Simulation summary

Calculations on UNp₂Pu₃N₆ in No. 12 with r2SCAN meta-GGA yield a shortest U–N bond length of 2.35 Å, a shortest Np–N bond length of 2.44 Å and a shortest Pu–N bond length of 2.51 Å.
With r2SCAN meta-GGA, we obtain for BiTeO₄F in No. 12 a shortest Te–O bond length of 1.80 Å and a shortest Bi–F bond length of 2.22 Å.
With r2SCAN meta-GGA, we obtain for La₃CoAl₃Sn₂ in No. 189 a shortest Co–Al bond length of 2.76 Å, a shortest La–Co bond length of 2.89 Å and a shortest Al–Sn bond length of 3.08 Å.
Calculations on VSn₂ in No. 140 with r2SCAN meta-GGA yield a nearest-neighbour V–V distance of 2.74 Å and a shortest V–Sn bond length of 2.88 Å.
Calculations on UIrGe₂ in No. 71 with r2SCAN meta-GGA yield a nearest-neighbour Ge–Ge distance of 2.44 Å, a shortest Ir–Ge bond length of 2.47 Å, a shortest U–Ge bond length of 2.97 Å and a shortest U–Ir bond length of 3.18 Å.
With r2SCAN+rVV10, we obtain for Cs₂Ge₃I₈ in No. 12 a shortest Ge–I bond length of 2.91 Å and a shortest Cs–I bond length of 3.75 Å.
Calculations on Pb2MnReO6 in I4mm with r2SCAN+U yield a shortest Re–O bond length of 1.77 Å, a shortest Mn–O bond length of 2.01 Å and a shortest Pb–O bond length of 2.46 Å.
Calculations on Ba6MgZn5 in Cmmm with r2SCAN meta-GGA yield a shortest Ba–Zn bond length of 3.49 Å and a shortest Ba–Mg bond length of 3.64 Å.
With r2SCAN meta-GGA, we obtain for SrLa5Sn3 in P63/mcm a shortest La–Sn bond length of 3.26 Å, a nearest-neighbour La–La distance of 3.51 Å and a nearest-neighbour Sr–Sr distance of 3.51 Å.
With r2SCAN+rVV10, we obtain for TlInSn₂Cl₈ in No. 2 a shortest In–Cl bond length of 2.48 Å, a shortest Sn–Cl bond length of 2.57 Å and a shortest Tl–Cl bond length of 3.13 Å.
With r2SCAN meta-GGA, we obtain for La8Co4In in C2/m a shortest La–Co bond length of 2.47 Å and a shortest La–In bond length of 3.48 Å.
With r2SCAN meta-GGA, we obtain for RaRhF₆ in No. 166 a shortest Rh–F bond length of 1.92 Å and a shortest Ra–F bond length of 2.86 Å.
With r2SCAN+rVV10, we obtain for PdAsS in No. 60 a shortest As–S bond length of 2.25 Å and a shortest Pd–S bond length of 2.35 Å.
Calculations on NaPa₂Cl₁₁ in No. 72 with r2SCAN+rVV10 yield a shortest Pa–Cl bond length of 2.50 Å and a shortest Na–Cl bond length of 2.80 Å.
With r2SCAN+rVV10, we obtain for CaIn2Se4 in I422 a shortest In–Se bond length of 2.60 Å and a shortest Ca–Se bond length of 3.23 Å.
With r2SCAN+rVV10, we obtain for Ta₂Se₃ in No. 12 a shortest Ta–Se bond length of 2.56 Å.
Calculations on Nb₆VIn in No. 200 with r2SCAN meta-GGA yield a nearest-neighbour Nb–Nb distance of 2.52 Å, a shortest Nb–V bond length of 2.91 Å and a shortest Nb–In bond length of 2.95 Å.
With r2SCAN meta-GGA, we obtain for BaAu₃Si in No. 129 a shortest Au–Si bond length of 2.46 Å and a shortest Ba–Au bond length of 3.38 Å.
Calculations on Sr₂ZrNbO₆ in No. 225 with r2SCAN meta-GGA yield a shortest Nb–O bond length of 2.01 Å, a shortest Zr–O bond length of 2.08 Å and a shortest Sr–O bond length of 2.89 Å.
Calculations on ZrTa₄Mn₅ in No. 123 with r2SCAN meta-GGA yield a shortest Ta–Mn bond length of 2.60 Å and a shortest Zr–Mn bond length of 2.74 Å.
With r2SCAN meta-GGA, we obtain for RhCu6Au2 in P6/mmm a nearest-neighbour Cu–Cu distance of 2.37 Å, a nearest-neighbour Au–Au distance of 2.64 Å and a nearest-neighbour Rh–Rh distance of 2.64 Å.
Calculations on CsRbCaBr₄ in No. 107 with r2SCAN+rVV10 yield a shortest Ca–Br bond length of 2.80 Å, a shortest Rb–Br bond length of 3.42 Å and a shortest Cs–Br bond length of 3.46 Å.
With r2SCAN meta-GGA, we obtain for KNb₃O₆(TeO₃)₂ in No. 57 a shortest Nb–O bond length of 1.80 Å, a shortest Te–O bond length of 1.88 Å and a shortest K–O bond length of 2.88 Å.
With r2SCAN+rVV10, we obtain for SnTaTe2 in P63/mmc a shortest Ta–Te bond length of 2.77 Å and a shortest Sn–Te bond length of 3.13 Å.
Calculations on LiCuPu₂O₂Se₂ in No. 115 with r2SCAN meta-GGA yield a shortest Pu–O bond length of 2.33 Å, a shortest Cu–Se bond length of 2.50 Å and a shortest Li–Se bond length of 2.50 Å.
Calculations on Ca₂ZnFeO₆ in No. 148 with r2SCAN+U yield a shortest Fe–O bond length of 1.86 Å, a shortest Zn–O bond length of 2.00 Å and a shortest Ca–O bond length of 2.33 Å.
Calculations on K₄GaBr₇ in No. 5 with r2SCAN+rVV10 yield a shortest Ga–Br bond length of 2.32 Å and a shortest K–Br bond length of 3.14 Å.
With r2SCAN meta-GGA, we obtain for TaPd₂Cu₂ in No. 12 a nearest-neighbour Cu–Cu distance of 2.60 Å and a shortest Ta–Pd bond length of 2.65 Å.
Calculations on Ag₃Sn₅P₆ in No. 217 with r2SCAN meta-GGA yield a shortest Sn–P bond length of 2.53 Å and a shortest Ag–P bond length of 2.61 Å.
With r2SCAN meta-GGA, we obtain for Rb₃PbF₇ in No. 8 a shortest Pb–F bond length of 2.11 Å and a shortest Rb–F bond length of 2.69 Å.
Calculations on FrFeMo₂O₈ in No. 147 with r2SCAN+U yield a shortest Mo–O bond length of 1.73 Å, a shortest Fe–O bond length of 2.00 Å and a shortest Fr–O bond length of 3.32 Å.
Calculations on ordered In₀.₈Ga₀.₂Br in No. 87 with r2SCAN+rVV10 yield a shortest Ga–Br bond length of 3.03 Å and a shortest In–Br bond length of 3.07 Å.